Simulation summary

r2SCAN gives an In atom (bonded to 6 O; 2.57 Å from the defect) at interstitial H (charge +1; as a hydroxyl; nearest metals Zn at 2.2 Å, Zn at 2.5 Å, In at 2.6 Å, In at 2.6 Å and In at 2.8 Å) in amorphous In-Zn oxide (In:Zn = 1:2) (remark: not checked against measurements; a learned potential made the glass; without the cell's charged background, about 0.2 eV higher per unit of positive charge; with the core hole its sign may differ) an initial-state In 1s core-level shift (CLS) from the mean In binding energy in the defect-free film of 0.00 eV and an In 1s binding energy shift without final-state effects, relative to the same atom in the absence of the defect of 0.13 eV.
r²SCAN+rVV10 gives the etch step (*Ge)GeH3 + *Ge-H → *Ge + *Ge + GeH4(g) (GeH4 leaving, with a neighbour's H; once the site has reacted with 2 H2) on H-terminated Ge(100)-(2×1) (one H per dimer atom) (1.28 nm² cell) (remark: so low a frequency is only rough) a lower bound on the imaginary frequency of the transition state of 86 cm⁻¹.
HSE06 predicts that interstitial O near SiO₂ on the (0001) and (000-1) faces of 4H-SiC (0.3 Å into the 4H-SiC from interface 1, the Si face, (0001), of 4H-SiC against SiO2, bonded to 1 C + 1 Si at charge 0, bonded to 2 Si at charge -2) (remark: one site in one model) has a net magnetic moment (spin only) in charge state 0 of 0.00 μB, a minimum bond length at the O atom (O–C bond), charge state 0 of 1.438 angstrom and an IAO charge of the O atom, charge state 0 of -0.65 e.
rev-vdW-DF2 gives SiH₂CH₃/CH₃-covered δ-Ni₂Si(100) (b < a < c, Ni-terminated, 7.6 CH₃/nm²) (1.05 nm² cell) (remark: the surface itself rearranges; the layer rearranges into a higher form than its reference, and a lower one may exist; the search may have missed a lower arrangement of the layer) a Bader net charge Q_ads of 0.13 e, a ΔWF on adsorption of 0.02 eV and an ω_max of the adsorbate (harmonic) of 3078 cm⁻¹.
HSE06 on r²SCAN geometries gives Ge-doped InSb (F-43m, 9.0×10²⁰ cm⁻³, 6.25% of Sb sites substituted) (periodic array of neutral dopants, at the undoped r2SCAN+rVV10 lattice, no spin-orbit coupling) (remark: not checked against measurements) a host-core-aligned shift of the valence band maximum (VBM) with doping of 0.115 eV, an unfolded weight at the valence band edge Ev of 99 %, a Ge-projected weight of the valence-band edge of 4.5 %, a conduction-band shift ΔEc relative to the undoped crystal, aligned at the host cores of 0.026 eV, a spectral weight retained by the conduction band edge of 100 % and a fraction of the conduction band edge state on germanium of 3.3 %.
optB86b-vdW gives a bilayer of SnSSe (S-Sn-Se from the bottom) on HfSe2 in AbC BcA stacking (sites lettered from the bottom, anions in capitals, strained to a common lattice) (remark: not checked against measurements) a calculated energy band gap of 0.16 eV.
TASK predicts that a near-interface In vacancy at Al₂O₃ on In-terminated InP(001) (3.5 Å into the InP from interface 1, the upper cation-terminated (001) face of InP against Al2O3, at a site bonded to 4 P) (remark: one site in one model; shallow levels aren't counted; the defect moves or rebonds away from this site) has an equilibrium charge state with EF = E_VBM of InP of 1 e and a q (EF at InP CBM) of -3 e.
PBEsol predicts that defective SrZrO₃ in the perovskite structure with 1 Sr vacancy and 1 Zr-site W per 8 f.u. (lowest arrangement found, stress-free, space group P1, pseudocubic axes a ≤ b ≤ c) (remark: the same calculation in PBEsol on the r2SCAN+rVV10 structure missed its lab check) has an ε∞ along a of 4.78, a clamped-ion permittivity along the b axis of 4.76 and an ε∞ (E ∥ c) of 4.84.
r2SCAN gives an O atom (bonded to 1 In and 2 Ga; 2.69 Å from the defect) at an O vacancy holding two H (charge 0; as two H on metals; the missing O was bonded to 1 In, 2 Ga and 1 Zn; nearest metals Ga at 2.0 Å, Ga at 2.2 Å, In at 2.3 Å, Zn at 2.8 Å and Ga at 3.4 Å) in amorphous indium gallium zinc oxide with an atomic ratio of In:Ga:Zn = 2:3:1 (remark: such values missed their lab check; a learned potential made the glass) a ¹⁷O C_Q of 5.04 MHz and a ηQ of 0.47.
a mean-field microkinetic model on r²SCAN+rVV10//rev-vdW-DF2 (worse than guessing on published processes) predicts that thermal ALD of Ru on Ru(10-11) from Ru(EtCp)(dmpd), then O3, then H2 (doses: 10 Pa for 2 s then 100 Pa for 10 s then 100 Pa for 10 s, with 5 s purges, dmpd: 2,4-dimethylpentadienyl) (remark: this model missed its lab check; the model has no sink for the precursor's carbon, so any that stays limits growth; saturation is unsure, as dense layers rebuild the surface; no growth of Ru; that may be false, as this functional puts deposition too far uphill) has a net growth per cycle (GPC) of Ru at 100 °C of 0.00 atoms/nm².
rev-vdW-DF2 predicts that the band of the bend of CH bonded to two C (the 2nd highest in wavenumber of 3 such; one mode per cell) at the reacting site after the step aniline → NHPh* + H* (aniline dissociates at a bond to H) on clean Co(0001) surface (0.8 nm² cell) (remark: such values missed their lab check in r2SCAN+rVV10; the product may have lower forms) has a harm. freq. of 847 cm⁻¹.
r²SCAN+rVV10 predicts that the reaction Si-N + H2S → Si-SH + H-N of one molecule with one Si-N bond in amorphous Si2N2O (at one 1.87 Å bond picked for a low transition state and for a low product, with the attacked Si bonded to 1 O and 3 N, and the leaving N to 3 Si at angles of 89° and 153° to the bond, in the product) (remark: a learned potential made the glass) has a Bader charge on the attacked Si atom of 3.04 e, a QTAIM charge of the leaving N atom of -2.02 e, a Bader charge on the S atom of the molecule of -0.61 e and a Bader charge on the transferred H atom of 0.46 e.